Calculated properties

Compound & System & Method & Remark & Result \\
\hline
hydrogenated a-C containing 36 atom % H (C$_{96}$H$_{54}$ supercell) & reaction C=C + NH3 → C(NH2)-CH of one molecule with one C=C bond, at one 1.36 Å bond picked for a low transition state, with the attacked C bonded to 3 C, and the double bond's other C to 3 C at angles of 117° and 124° to the bond, at the transition state & r2SCAN+rVV10 & the glass is a bond-switching model & net Bader charge of the carbon atom under attack 0.30 e; Bader charge of the double bond's other C -0.17 e; partial charge (Bader) on the molecule's N -1.16 e; Bader charge of the transferred hydrogen 0.41 e \\
CoH(PF$_3$)$_4$ on Si-terminated CoSi$_2$(111) with 6.1 Co atoms per nm² preadsorbed & 1.49 nm² of surface per periodic cell & r2SCAN+rVV10//rev-vdW-DF2 & the same calculation in rev-vdW-DF2 missed its lab check on clean surfaces; may include the slab's own magnetism; an adsorbed state may be short-lived; it binds differently on the clean surface & adsorption energy difference from the bare surface (positive if weaker) -0.53 eV \\
hydroxylated anatase TiO2(001), with 4.7 terminal OH per nm² & C atom (in C8H25N4Ti; bonded to 3 H and N; one of 8 alike) of reacted Ti(NMe2)4 (turned into C8H25N4Ti (with H from the slab, on O)), coverage 0.78 per nm² & r2SCAN on r2SCAN+rVV10 geometries & the real surface's full reconstruction is left out; other products may be lower & net Bader charge of the carbon atom in the ground state 0.33 e; Q$_{Bader}$ of C (final state, incl. core-hole charge) -0.75 e; change in adsorbate Bader electron population from the ground state to the core-hole state (overestimates electron transfer) 0.08; initial-state ΔBE(C 1s) range across like atoms (max − min) 0.68 eV \\
monoclinic HfO2(010) between TiN(001) electrodes with 7.5 more O per nm² & O atom (bonded to 2 Ti at 1.92 to 1.94 Å and 1 Hf at 2.10 Å; bonded to the added Ti; 2.0 Å into the monoclinic HfO2(010) from the electrode's outer plane) at Ti on Hf's site (2.9 Å into the monoclinic HfO2(010) from the electrode's outer plane) in a stack & LAK ΔSCF on r2SCAN geometries & atoms' shifts narrowly missed their lab check; one small model of the interface; the oxide's binding energies are probably too high & Fermi-level-referenced O 1s binding energy (calibrated with one measured line) 529.96 eV \\